First-principles data

Calculations on tetragonal Pd5GeSb (space group P4/mmm, no. 123) with r2SCAN meta-GGA yield a shear modulus of 49.0 GPa, an elastic modulus of 133 GPa, a Poisson ratio of 0.36, a ρ of 10.6 g/cm³, a bulk modulus of elasticity of 161 GPa and an elastic anisotropy (universal index) of 0.27.